Simulation summary

Calculations on a neutral Ba vacancy (8-fold site) in Ba3Zr2O6 in I4/mmm (33-atom cell) with DFT-r2SCAN yield an avg. 1NN radial relaxation around the defect (+ outward, − inward) of 0.084 angstrom and a maximum host-atom displacement of 0.085 angstrom. With DFT-r2SCAN, we obtain for a neutral germanium vacancy (VGe) in Nb2Mn3Ge in R-3m (24-site supercell) an avg. 1NN radial relaxation around the defect (+ outward, − inward) of -0.152 angstrom and a maximum host-atom displacement of 0.188 angstrom. Calculations on a neutral Se vacancy (site 3 of 4) in Hg2Zn5Se7 in Imm2 (28-atom cell) with DFT-HSE06 yield an avg. 1NN radial relaxation around the defect (+ outward, − inward) of -0.129 angstrom and a maximum host-atom displacement of 1.135 angstrom. With rVV10, we obtain for a neutral selenium vacancy (VSe) in Sb2S2Se in C2/m (30-site supercell) an avg. 1NN radial relaxation around the defect (+ outward, − inward) of -0.388 angstrom and a maximum host-atom displacement of 0.389 angstrom. With DFT-r2SCAN, we obtain for a neutral Ca vacancy (13-fold site) in Ca3Mg2Ag in P4/mmm (24-atom cell) an avg. 1NN radial relaxation around the defect (+ outward, − inward) of -0.154 angstrom and a maximum host-atom displacement of 1.689 angstrom. With DFT-r2SCAN, we obtain for a neutral sulfur vacancy (VS) (site 4 of 4) in HgZn5S4Se2 in P1 (24-site supercell) an avg. 1NN radial relaxation around the defect (+ outward, − inward) of -0.146 angstrom and a maximum host-atom displacement of 1.771 angstrom. Calculations on a neutral W vacancy (site 3 of 3) in Ta5NbW3Ru3 in Pm (24-atom cell) with DFT-r2SCAN yield an avg. 1NN radial relaxation around the defect (+ outward, − inward) of -0.044 angstrom and a maximum host-atom displacement of 0.046 angstrom. With DFT-r2SCAN, we obtain for a neutral arsenic vacancy (VAs) in MgRh6SiAs3 in P-6m2 (33-site supercell) an avg. 1NN radial relaxation around the defect (+ outward, − inward) of 0.009 angstrom and a maximum host-atom displacement of 0.857 angstrom. With DFT-r2SCAN, we obtain for a neutral zirconium vacancy (VZr) in CaZr2Pd9 in P4/mmm (24-site supercell) an avg. 1NN radial relaxation around the defect (+ outward, − inward) of -0.037 angstrom and a maximum host-atom displacement of 0.173 angstrom. Calculations on a neutral silicon antisite on the rhodium site (SiRh) (12-fold site) in Ce4Rh12Si in Im-3m (34-site supercell) with DFT-r2SCAN yield an avg. 1NN radial relaxation around the defect (+ outward, − inward) of -0.045 angstrom and a maximum host-atom displacement of 0.185 angstrom. With DFT-r2SCAN, we obtain for a neutral gold vacancy (VAu) in RhAuCu2 in P4/mmm (32-site supercell) an avg. 1NN radial relaxation around the defect (+ outward, − inward) of -0.068 angstrom and a maximum host-atom displacement of 0.117 angstrom. With DFT-r2SCAN, we obtain for a neutral zinc antisite on the magnesium site (ZnMg) (site 1 of 3) in ordered Mg0.875Zn0.125 in P-6m2 (48-site supercell) an avg. 1NN radial relaxation around the defect (+ outward, − inward) of -0.057 angstrom and a maximum host-atom displacement of 0.133 angstrom. Calculations on a neutral aluminum antisite on the nickel site (AlNi) (site 2 of 3) in Sr2Ni4AlGe3 in P-4m2 (30-site supercell) with DFT-r2SCAN yield an avg. 1NN radial relaxation around the defect (+ outward, − inward) of 0.135 angstrom and a maximum host-atom displacement of 0.169 angstrom. With DFT-r2SCAN, we obtain for a neutral gold vacancy (VAu) (site 2 of 3) in TaAu5 in P4/mmm (24-site supercell) an avg. 1NN radial relaxation around the defect (+ outward, − inward) of -0.033 angstrom and a maximum host-atom displacement of 0.070 angstrom. With DFT-r2SCAN, we obtain for a neutral platinum vacancy (VPt) in Sc2Pt2In in P4/mbm (30-site supercell) an avg. 1NN radial relaxation around the defect (+ outward, − inward) of -0.013 angstrom and a maximum host-atom displacement of 0.149 angstrom. With DFT-r2SCAN, we obtain for a neutral yttrium vacancy (VY) in Y2Au2In in P4/mbm (30-site supercell) an avg. 1NN radial relaxation around the defect (+ outward, − inward) of -0.051 angstrom and a maximum host-atom displacement of 0.138 angstrom.